Computed values

According to hybrid DFT (HSE06), ScHfZrAl$_{3}$ in Imm2, #44 has a DOS within ~0.4 eV of E$_{F}$ of 0.567 states/eV per atom.

According to N12, a neutral Pd-site vacancy (VPd) (next to 6 Pd and 6 Pt) in Pt$_{2}$Pd$_{5}$ in C2/m, #12 (periodic cell with 28 atoms) has a DOS within ~0.4 eV of E$_{F}$ of 1.661 states/eV per atom.

At the DFT (r2SCAN) level, a substitutional Sn impurity at the Bi site (SnBi) in Ba$_{2}$In$_{2}$Bi$_{2}$P in C2/m, #12 (1 of 8 replaced) shows a DOS within ~0.4 eV of E$_{F}$ of 0.281 states/eV per atom.

According to hybrid DFT (HSE06), Au$_{8}$In$_{3}$ in C2/m, #12 has a DOS within ~0.4 eV of E$_{F}$ of 0.226 states/eV per atom.

At the DFT (PBEsol) level, a substitutional Li dopant (LiGe) in diamond-cubic Ge in Fd$\bar{3}$m, #227 (dopant: Li, 3.12%) shows a DOS within ~0.4 eV of E$_{F}$ of 0.203 states/eV per atom.

According to GFN1-xTB (tight binding), a neutral Si-site vacancy (VSi) (next to 1 C) in Si$_{4}$C$_{3}$Sn in R3m, #160 (periodic cell with 32 atoms) has a DOS within ~0.4 eV of E$_{F}$ of 0.138 states/eV per atom.

At the hybrid DFT (HSE06) level, a neutral Ta vacancy (next to 2 Au and 12 Ta) in Ta3Au2 in I4/mmm (25-atom cell) shows a DOS within ~0.4 eV of E$_{F}$ of 0.452 states/eV per atom.

According to v2-sregTM, ZrMo$_{6}$P$_{4}$ in P$\bar{6}$m2, #187 has a DOS within ~0.4 eV of E$_{F}$ of 0.671 states/eV per atom.